| compound | case | theory | remark | result |
|---|---|---|---|---|
| aqueous cleavage of the Si-As bond of Si(OH)3-AsH2 (a cluster model of arsenic-doped silicon) by HF2⁻ | 1 M etchant, 3 more waters treated explicitly, associative channel | PBE0-D3(BJ)/SMD//B3LYP-D4 | this method missed its lab check; the change with temperature is unreliable | log10 of the Eyring rate constant per bond (s⁻¹) at 80 °C and 1 M etchant 1.9 |
| H3PO4-mediated Si–N bond cleavage in the Si(NH2)(OH)2-NH2 cluster model of SiN_x in water | 1 M etchant, 3 more waters treated explicitly, associative channel | r²SCAN-D4/SMD//B3LYP-D4 | this method missed its lab check; the change with temperature is unreliable; ωB97M-V's Si-N barriers are far below those from measured etch rates | log10 of the Eyring rate constant per bond (s⁻¹) at 80 °C and 1 M etchant 7.7; log10 of the Eyring rate constant per bond (s⁻¹) at 160 °C and 1 M etchant 8.9 |
| aqueous cleavage of the Si-Si bond of Si(OSiH3)2(SiH3)-SiH3 (a cluster model of silicon under its native oxide) by water | extra explicit H2O: 3, medium: pure water, mechanism: direct with no adduct | LC-ωPBE-D3(BJ)/SMD//B3LYP-D4 | this method missed its lab check; the change with temperature is unreliable | log₁₀(k_TST/s⁻¹) per bond (pure H₂O, 80 °C) -3.3; log₁₀(k_TST/s⁻¹) per bond (pure H₂O, 160 °C) -1.8 |
| aqueous oxidation of the Si-Si bond of Si(OSiH3)(SiH3)(OH)-SiH3 (a cluster model of silicon with oxygen) by HO2⁻ | stepwise oxidation mechanism, 3 additional explicit waters, etchant concentration 1 mol/L | r²SCAN-D4/SMD//B3LYP-D4 | this method missed its lab check; the change with temperature is unreliable | log10 of the Eyring rate constant per bond (s⁻¹) at 80 °C and 1 M etchant 7.9 |